[DFT (PBEsol)] WTaTi2N2 (110) [No. 99], 6.5 Å film: ⟨dNN⟩ = 2.037 Å, height difference between the highest and lowest nuclei in the film = 4.645 Å, closest atom–atom distance = 1.952 Å
[DFT (PBE)] Mo2AsP (010) [No. 26], 19.2 Å film: ⟨dNN⟩ = 2.459 Å, height difference between the highest and lowest nuclei in the film = 17.82 Å, closest atom–atom distance = 2.335 Å
[DFT (PBEsol)] CdSiP2 [R3m], (11-20) surface, 5.9 Å film: ⟨dNN⟩ = 2.283 Å, height difference between the highest and lowest nuclei in the film = 4.786 Å, closest atom–atom distance = 2.167 Å
[DFT (PBE)] PbSnSTe [R3m], (11-20) surface, 8.8 Å film: ⟨dNN⟩ = 2.768 Å, height difference between the highest and lowest nuclei in the film = 6.901 Å, closest atom–atom distance = 2.631 Å
[PBE+D3(BJ)] Zr2SSe2Te [Pm], sheet, 2 layers: ⟨dNN⟩ = 2.651 Å, thickness excluding van der Waals radii = 9.807 Å, avg. interlayer spacing = 6.277 Å
[DFT-LDA] wolframite-type ScTaO4 [P2/c], (001) surface, 10.1 Å film: ⟨dNN⟩ = 1.919 Å, height difference between the highest and lowest nuclei in the film = 9.253 Å, closest atom–atom distance = 1.830 Å
[rev-vdW-DF2] SnGeBi4Te8 [No. 12], isolated sheet, 1 layer: ⟨dNN⟩ = 3.058 Å, thickness excluding van der Waals radii = 11.23 Å, lattice parameter a = 4.376 Å, b = 7.594 Å
[DFT (PBEsol)] In5Sb4Bi (11-20) [No. 160], 9.3 Å film: ⟨dNN⟩ = 2.826 Å, height difference between the highest and lowest nuclei in the film = 7.934 Å, closest atom–atom distance = 2.803 Å
[r2SCAN meta-GGA] AlCuAg2 (010) [No. 8], 8.9 Å film: ⟨dNN⟩ = 2.542 Å, height difference between the highest and lowest nuclei in the film = 7.305 Å, closest atom–atom distance = 2.415 Å
[DFT (PBE)] Si5GeAs3P3, isolated sheet: ⟨dNN⟩ = 2.329 Å, thickness excluding van der Waals radii = 4.882 Å, lattice parameter a = 3.631 Å, b = 21.07 Å, average distance between Ge and its 4 nearest neighbours = 2.419 Å, average distance between Si and its 4 nearest neighbours = 2.356 Å
[DFT (PBEsol)] L12 Pt3Ti (111) [No. 221], 6.8 Å film: ⟨dNN⟩ = 2.691 Å, height difference between the highest and lowest nuclei in the film = 4.444 Å, closest atom–atom distance = 2.682 Å
[DFT (PBEsol)] CoPtSi2 [Pmn21], (100) surface, 8.6 Å film: ⟨dNN⟩ = 2.271 Å, height difference between the highest and lowest nuclei in the film = 6.690 Å, closest atom–atom distance = 2.199 Å
[DFT (PBE)] CoMoTa2 (110) [No. 225], 6.7 Å film: ⟨dNN⟩ = 2.653 Å, height difference between the highest and lowest nuclei in the film = 4.401 Å, closest atom–atom distance = 2.592 Å
[DFT (PBE)] face-centered cubic elemental ruthenium (111), 19.8 Å film: ⟨dNN⟩ = 2.656 Å, height difference between the highest and lowest nuclei in the film = 17.44 Å, closest atom–atom distance = 2.610 Å
[DFT (PBE)] chalcopyrite copper aluminium ditelluride (110), 10.8 Å film: ⟨dNN⟩ = 2.581 Å, height difference between the highest and lowest nuclei in the film = 9.415 Å, closest atom–atom distance = 2.521 Å
[DFT (PBEsol)] Zr2GaBi [Amm2], (010) surface, 7.8 Å film: ⟨dNN⟩ = 2.810 Å, height difference between the highest and lowest nuclei in the film = 7.096 Å, closest atom–atom distance = 2.729 Å
[DFT (PBEsol)] gallium monoarsenide (110), 6.0 Å film: ⟨dNN⟩ = 2.458 Å, height difference between the highest and lowest nuclei in the film = 4.503 Å, closest atom–atom distance = 2.445 Å
[DFT (PBE)] TiHfC2 (10-10) [No. 166], 3.7 Å film: ⟨dNN⟩ = 2.099 Å, height difference between the highest and lowest nuclei in the film = 2.340 Å, closest atom–atom distance = 2.047 Å
[DFT (PBEsol)] β-YDS (110), 16.1 Å film: ⟨dNN⟩ = 1.740 Å, height difference between the highest and lowest nuclei in the film = 15.02 Å, closest atom–atom distance = 1.619 Å
[DFT (PBEsol)] In3NPSb (11-20) [No. 156], 8.1 Å film: ⟨dNN⟩ = 2.376 Å, height difference between the highest and lowest nuclei in the film = 7.654 Å, closest atom–atom distance = 2.090 Å
[DFT (PBEsol)] lithium bismuthate (11-20) [No. 167], 8.1 Å film: ⟨dNN⟩ = 1.968 Å, height difference between the highest and lowest nuclei in the film = 7.307 Å, closest atom–atom distance = 1.863 Å
[rev-vdW-DF2] GeSb2Se2Te2 [R3m], sheet, 2 layers: ⟨dNN⟩ = 2.877 Å, thickness excluding van der Waals radii = 24.43 Å, avg. interlayer spacing = 13.50 Å
[DFT-LDA] NbBiLi2O6 (11-20) [No. 148], 10.3 Å film: ⟨dNN⟩ = 1.926 Å, height difference between the highest and lowest nuclei in the film = 9.618 Å, closest atom–atom distance = 1.767 Å
[DFT (PBEsol)] TaHfN2 (11-20) [No. 187], 7.5 Å film: ⟨dNN⟩ = 2.108 Å, height difference between the highest and lowest nuclei in the film = 6.032 Å, closest atom–atom distance = 2.008 Å
[DFT (PBEsol)] RhCo [P-6m2], (11-20) surface, 5.2 Å film: ⟨dNN⟩ = 2.435 Å, height difference between the highest and lowest nuclei in the film = 3.948 Å, closest atom–atom distance = 2.387 Å
[PBE+D3(BJ)] Bi2SSe2 [R-3m], sheet, 2 layers: ⟨dNN⟩ = 2.874 Å, thickness excluding van der Waals radii = 16.26 Å, avg. interlayer spacing = 9.424 Å
[DFT (PBE)] InNbTiC (11-20) [No. 187], 7.9 Å film: ⟨dNN⟩ = 2.313 Å, height difference between the highest and lowest nuclei in the film = 6.552 Å, closest atom–atom distance = 2.037 Å
[DFT (PBEsol)] hafnium titanate (100) [No. 31], 3.9 Å film: ⟨dNN⟩ = 1.838 Å, height difference between the highest and lowest nuclei in the film = 2.456 Å, closest atom–atom distance = 1.807 Å
[PBE+D3(BJ)] 2H-stannic sulfide [No. 164], isolated sheet, 2 layers: ⟨dNN⟩ = 2.583 Å, thickness excluding van der Waals radii = 8.793 Å, avg. interlayer spacing = 5.829 Å
[DFT (PBEsol)] PtNiGeSi [Pmn21], (100) surface, 7.0 Å film: ⟨dNN⟩ = 2.329 Å, height difference between the highest and lowest nuclei in the film = 5.572 Å, closest atom–atom distance = 2.223 Å
[DFT (PBEsol)] Al2AgCo (110) [No. 123], 6.0 Å film: ⟨dNN⟩ = 2.515 Å, height difference between the highest and lowest nuclei in the film = 4.151 Å, closest atom–atom distance = 2.375 Å
[DFT (PBE)] AlTaO4 [C2/m], (001) surface, 6.2 Å film: ⟨dNN⟩ = 1.874 Å, height difference between the highest and lowest nuclei in the film = 4.628 Å, closest atom–atom distance = 1.801 Å